DFT results

Task: estimate the MACE-MPA-0+D3(BJ) (machine-learned potential) result for Ga2GeO5 in Pnnm.
Answer: formation energy from the elements -1.99 eV/atom